* LaAuZn2 (F-43m): r2SCAN meta-GGA ε_2^inter(3 eV) 8.6, ε_2^inter(5 eV) 6.9